{"formula": "rhombohedral BS", "sg": "R-3", "xc": "DFT (r2SCAN)", "magnetic moment [μB per atom]": 0.00}
{"formula": "trigonal Rb3Au3Zn4", "sg": "P-3m1", "xc": "DFT-LDA", "formation energy [eV per atom]": -0.15}
{"formula": "orthorhombic Sc4TiO8", "sg": "Amm2", "xc": "DFT (r2SCAN)", "formation energy [eV per atom]": -3.73}
{"formula": "Ti2TlC", "sg": "P63/mmc", "case": "spin-orbit: if heavy", "xc": "Ziman's formula (on r2SCAN's electron-phonon coupling, with PBEsol's spin-orbit correction)", "rise of the phonon-limited resistivity with temperature at 300 K in r2SCAN, with any correction for spin-orbit coupling [% per K]": 0.421}